Calculated properties

Calculations on CeSi (Pnma) (-1.6% uniaxial strain along [010]) with SevenNet-l3i5 (machine-learned potential) yield an energy relative to the unstrained cell of 1.112 meV/atom and a uniaxial stress, positive in tension of -0.963 GPa.
With PET-OMat-S (machine-learned potential), we obtain for Fe9PdPt2 (P4/mmm) (under uniaxial strain of -1% in the [001] direction) an energy relative to the unstrained cell of 0.051 meV/atom and a uniaxial stress, positive in tension of -0.184 GPa.
With optPBE-vdW, we obtain for As3Ga3In2Sb2 (R3m) (under uniaxial strain of +0.75% in the [0001] direction) an energy relative to the unstrained cell of 0.402 meV/atom and a uniaxial stress, positive in tension of 0.630 GPa.
Calculations on zircon-type O4PSc (under uniaxial strain of +0.8% in the [100] direction) with r²SCAN yield an energy relative to the unstrained cell of 0.411 meV/atom and a uniaxial stress, positive in tension of 2.060 GPa.
With PET-OMat-S (machine-learned potential), we obtain for Co2Fe3Ni7 (C2) (under biaxial strain of -2% in the (001) plane) an energy relative to the unstrained cell of 11.65 meV/atom and a mean in-plane stress, positive in tension of -8.472 GPa.
With CHGNet 0.3.0 (machine-learned potential), we obtain for Ti5Cu6Al (Immm) (+0.8% biaxial strain in the (010) plane) an energy relative to the unstrained cell of 0.195 meV/atom and a mean in-plane stress, positive in tension of 0.198 GPa.
Calculations on a two-dimensional structure of Bi2BrClO2 (under an in-plane biaxial strain of -2%) with r²SCAN yield an energy relative to the unstrained cell of 9.534 meV/atom and a mean in-plane stress, positive in tension of -2.942 N/m.
With MACE-MPA-0 (machine-learned potential), we obtain for Mo5NbTi (Fmm2) (under uniaxial strain of +0.5% in the [010] direction) an energy relative to the unstrained cell of 0.266 meV/atom and a uniaxial stress, positive in tension of 1.055 GPa.
With r²SCAN+D3(BJ)-ATM, we obtain for S2Se4TiZr2 (P3m1) (under biaxial strain of +1% in the (0001) plane) an energy relative to the unstrained cell of 2.012 meV/atom and a mean in-plane stress, positive in tension of 1.413 GPa.
Calculations on Hg3Te7Zn4 (R3m) (under biaxial strain of -1.5% in the (0001) plane) with MACE-MPA-0 (machine-learned potential) yield an energy relative to the unstrained cell of 3.774 meV/atom and a mean in-plane stress, positive in tension of -1.256 GPa.
With MACE-MPA-0 (machine-learned potential), we obtain for CoCuInSb (P2/m) (under uniaxial strain of +0.8% in the [010] direction) an energy relative to the unstrained cell of 0.276 meV/atom and a uniaxial stress, positive in tension of 0.599 GPa.
Calculations on B19 TiPt (Pmma) (+2% biaxial strain in the (100) plane) with PET-MAD-S 1.6 (machine-learned potential) yield an energy relative to the unstrained cell of 11.45 meV/atom and a mean in-plane stress, positive in tension of 5.537 GPa.